Simulation summary

| compound | system | functional | remark | result |
|---|---|---|---|---|
| rutile TiO2 supercell (16 formula units) containing 1 oxygen vacancy and 2 Al substituting for Ti | lowest arrangement found, (001) film at -1% biaxial strain, space group Fmm2 | r2SCAN+rVV10 | not checked against measurements; the rutile cell can't hold a distortion that may lower it | share of O in the valence band edge 0.98; share of Ti in the conduction band edge 0.95 |
| rutile-type TiO2 | (111) epi layer, imposed strain = 25% of the fully clamped value on MoO2, sp. gr. C2/c | r2SCAN+rVV10 | not checked against measurements | share of O in the valence band edge 0.96; share of Ti in the conduction band edge 0.96 |
| rutile TiO2 supercell (8 formula units) containing 1 oxygen vacancy and 2 Y substituting for Ti | lowest arrangement found, (110) film clamped to the lattice of SnO2, space group Imm2 | r2SCAN+rVV10 | not checked against measurements; for one orientation of the dopants | share of O in the valence band edge 0.99; share of Ti in the conduction band edge 0.93; share of O in the conduction band edge 0.05 |
| Sr2TiO4:Ca (Ruddlesden-Popper structure, 2 Ca in place of Sr per 4 f.u.) | most stable ordering identified (Cm), optimized at zero stress | r2SCAN+rVV10 | not checked against measurements; its symmetry isn't settled | share of O in the valence band edge 0.97; share of Ti in the conduction band edge 0.95 |
| rutile TiO2 with 1 Zr for Ti in 16 formula units | stress-free, space group Fmmm | r2SCAN+rVV10 | not checked against measurements; its symmetry isn't settled | share of O in the valence band edge 0.97; share of Ti in the conduction band edge 0.96 |
| perovskite modification of SrZrO3 | (111) epilayer, 0% equibiaxial strain, Pnma | r2SCAN+rVV10 | not checked against measurements | share of O in the valence band edge 0.95; share of Zr in the conduction band edge 0.85; share of Sr in the conduction band edge 0.08; share of O in the conduction band edge 0.07 |
| anatase-phase TiO2 with 2 Ga substituted for Ti and 1 O atom removed in a cell of 8 formula units | lowest-energy configuration found, relaxed to zero stress, space group C2/m | r2SCAN+rVV10 | not checked against measurements; the anatase cell is probably only metastable | share of O in the valence band edge 0.96; share of Ti in the conduction band edge 0.96 |
| rock-salt MgO with 4 Be for Mg in 16 formula units | one quasi-random cell, (111) film at -2% biaxial strain, space group P1 | r2SCAN+rVV10 | not checked against measurements; for one orientation of the dopants | share of O in the valence band edge 0.97; share of O in the conduction band edge 0.50; share of Mg in the conduction band edge 0.31; share of Be in the conduction band edge 0.19 |
| rutile TiO2 with 1 Ca for Ti and 2 interstitial H in 8 formula units | lowest arrangement found, stress-free, space group Cm | r2SCAN+rVV10 | not checked against measurements | share of O in the valence band edge 0.97; share of Ti in the conduction band edge 0.96 |
| 8-formula-unit anatase TiO2 supercell with 1 Si substituted for Ti | P-42m phase, (001) film, biaxial strain of +2% | r2SCAN+rVV10 | not checked against measurements | share of O in the valence band edge 0.95; share of Ti in the valence band edge 0.05; share of Ti in the conduction band edge 0.98 |
| rutile TiO2 supercell (8 formula units) containing 1 oxygen vacancy and 2 Lu substituting for Ti | most stable arrangement identified, unstressed, Imm2 (No. 44) | r2SCAN+rVV10 | not checked against measurements; 4f levels left out | share of O in the valence band edge 0.99; share of Ti in the conduction band edge 0.89; share of O in the conduction band edge 0.09 |
| a (001) superlattice of rutile TiO2 and SiO2 | 1 and 3 cation planes in turn, stress-free, space group Cmmm | r2SCAN+rVV10 | not checked against measurements | share of O in the valence band edge 0.99; share of Ti in the conduction band edge 0.88; share of O in the conduction band edge 0.07; share of Si in the conduction band edge 0.05 |